First-principles data

ordered AlAs0.5Sb0.5 (R3m, no. 160) was studied in GGA-PBEsol, where its electron band mass equals 0.08 mₑ.

Within TPSS, ordered Cd0.25Zn0.75O (I-42m, no. 121) is found to have an electron band mass of 0.07 mₑ.

NaAgGa2S4 (C2/m, no. 12) (under an applied pressure of 1 GPa) was studied in GGA-PBEsol, where its electron band mass equals 0.41 mₑ.

KAlSiO4 (P31c) (-3% biaxial strain in the (0001) plane, other dimensions held) was studied in GLLB-SC, where its electron band mass equals 0.54 mₑ.

When BaTiO3 (P4mm) is measured, the electron mass is 6.5 m_e (n-type). cubic barium metatitanate (under biaxial strain of +1.2% in the (001) plane) was studied in PW91, where its electron band mass equals 0.63 mₑ.

Within mBJ, ordered Mg0.5Cd0.25Zn0.25Se (R-3m, no. 166) is found to have an electron band mass of 0.28 mₑ.

Within LDA, ordered In0.5Ga0.5P0.75As0.25 (Pmm2, no. 25) (uniaxially strained by +1% along [100]) is found to have an electron band mass of 0.05 mₑ.

Li2TaNbO6 (C2) (+1% uniaxial strain along [010]) was studied in GGA-PBE (remark: doubtful), where its electron band mass equals 3.81 mₑ.

Within MS2, BAl3P2As2 (Pmm2) (remark: doubtful) is found to have an electron band mass of 0.33 mₑ.

A 2D sheet of BiSbSe3 (+2.4% equibiaxial in-plane strain) was studied in GGA-PBE, where its electron band mass equals 0.11 mₑ.

ordered Sr0.5Ca0.5HfO3 (P4/mmm, no. 123) was studied in GGA-PBEsol, where its electron band mass equals 0.48 mₑ.

Within LDA, ordered Mg0.25Cd0.25Zn0.5O (Amm2, no. 38) is found to have an electron band mass of 0.17 mₑ.

ScGaAlN3 (P3m1, no. 156) was studied in GGA-PBEsol, where its electron band mass equals 0.25 mₑ.

ordered Ge0.2Si0.8C (P3m1, no. 156) (+1% biaxial strain parallel to (0001), zero out-of-plane strain) was studied in PBE+D3, where its electron band mass equals 0.34 mₑ.

Within PBE+D3(BJ), Ga2Al4PAs5 (P3m1, no. 156) is found to have an electron band mass of 0.10 mₑ.

ordered Sn0.75Ge0.25S (Cm, no. 8) was studied in r²SCAN, where its electron band mass equals 0.28 mₑ.